First-principles data

* gas-phase reaction WF6 + Si(OOH)(OSiH3)3 → W(OOSi(OSiH3)3)F5 + HF, second reactant: a molecular model of a hydroperoxide; surface modeled: silica: transition-state theory with Eckart tunneling on PBE0-D3(BJ)//ωB97X-D3(BJ) (remark: not checked against measurements) log10 k at 100 °C (high-pressure limit, k in cm³ molecule⁻¹ s⁻¹) -26.2, log10 k at 200 °C (high-pressure limit, k in cm³ molecule⁻¹ s⁻¹) -24.1, log10 k at 300 °C (high-pressure limit, k in cm³ molecule⁻¹ s⁻¹) -22.7, log10 k at 400 °C (high-pressure limit, k in cm³ molecule⁻¹ s⁻¹) -21.7
* clean Si(001)-(2×1), reaction GeH3CH3(g) → GeH2CH3* + H* (dissociative adsorption) at neighbouring atoms of two dimers in one row (bare Si and bare Si), 2.36 nm² cell: RPBE//r2SCAN+rVV10 (remark: not checked against measurements) adsorption energy before reaction (negative if bound) -0.08 eV, reaction energy for the lowest-energy site found, from separated reactants to product -1.32 eV
* MoO2Cl(NH2) → MoOCl(NH2) + O (gas phase): PBE0-D3(BJ)//ωB97X-D3(BJ) (remark: not checked against measurements; a ground state's spin is unsure) bond dissociation energy at 0 K 6.26 eV
* amorphous InZnO_x (In/Zn = 1/5), O atom (bonded to 1 In and 3 Zn; 3.90 Å from the defect) at an O vacancy (charge +2; the missing O was bonded to 4 Zn; nearest metals Zn at 1.9 Å, Zn at 2.3 Å, Zn at 2.3 Å, Zn at 2.6 Å and Zn at 3.1 Å): LAK on r2SCAN geometries (remark: such values missed their lab check; a learned potential made the glass; the sign means little, as η is near 1) NQCC C_Q for ¹⁷O -1.86 MHz
* amorphous InZnO_x (In/Zn = 2/1), In atom (bonded to 4 O; to 5 O without the defect; 2.64 Å from the defect) at an O vacancy holding one H (charge +1; as H on metal; the missing O was bonded to 3 In and 1 Zn; nearest metals Zn at 1.8 Å, In at 2.1 Å, In at 2.3 Å, In at 2.6 Å and In at 3.4 Å): r2SCAN (remark: such values missed their lab check, which had only other elements; a learned potential made the glass) indium-115 quadrupolar coupling C_Q 362 MHz, η_Q 0.80
* am-InGaZnO4, Zn atom (bonded to 3 O at 1.87 to 1.91 Å), defect-free, quenched sample 4: LAK on r2SCAN geometries (remark: such values missed their lab check; a learned potential made the glass) nuclear quadrupole coupling constant C_Q of ⁶⁷Zn 54.4 MHz
* initially unpassivated, dimerized germanium (100) in the buckled p(2×2) structure, after taking up 6.3 HCl per nm² by adsorption, removal of one surface atom as GeHCl2(g), 1.28 nm² cell: RPBE//r2SCAN+rVV10 (remark: not checked against measurements; a rebuilt layer, which a real surface needn't reach; an upper bound) E_removal (easiest site found, any ligands from the surface) 1.52 eV
* amorphous GaZnO_x (Ga/Zn = 1/2), Ga atom (bonded to 4 O at 1.81 to 1.88 Å) (the higher in coupling of 2 such), defect-free, quenched sample 1: r2SCAN with semicore states (remark: such values missed their lab check; a learned potential made the glass) ⁷¹Ga QCC (C_Q) 16.6 MHz
* bimolecular gas-phase exchange AlH(CH3)2 + Zn(C2H5)2 → AlH(C2H5)(CH3) + Zn(C2H5)(CH3): PW6B95-D3(BJ)//ωB97X-D3(BJ) (remark: not checked against measurements; the saddle lies below the separated products; part of the path wasn't followed, so the barrier may be higher) singlet TS enthalpy at 298 K with respect to the isolated reactants -47.3 kJ/mol
* HBr on clean monoclinic ZrO2(-111), coverage 0.75 per nm², intact: HSE06-D3//r2SCAN+rVV10 (remark: not checked against measurements; at best metastable, as a reacted form is lower in r2SCAN+rVV10) E_ads (negative for stable adsorption) -0.51 eV
* bare Ir(111), reaction NMe2* + H* → HNMe2 (ligand's removal by adsorbed hydrogen; following HNMe2 → NMe2* + H*), 1.02 nm² cell: r2SCAN+rVV10 (remark: not checked against measurements) reaction energy to the separated products 1.25 eV, E_rxn, adsorbed final state, no desorption -0.45 eV, desorption energy of the gas-phase product 1.71 eV
* amorphous InZnO_x (In/Zn = 1/1), In atom (bonded to 5 O; to 6 O without the defect; 2.47 Å from the defect) at an O vacancy (charge +2; the missing O was bonded to 2 In and 2 Zn; nearest metals Zn at 2.3 Å, In at 2.5 Å, In at 2.7 Å, Zn at 3.1 Å and Zn at 3.2 Å): LAK on r2SCAN geometries (remark: such values missed their lab check, which had only other elements; a learned potential made the glass) indium-115 quadrupolar coupling C_Q -220 MHz